Computed values

When Cs₂MoS₄ (cesium tetrathiomolybdate) in Pnma is calculated with r2SCAN and r2SCAN+rVV10, the maximum polar-mode LO frequency ωLO is 509 cm-1.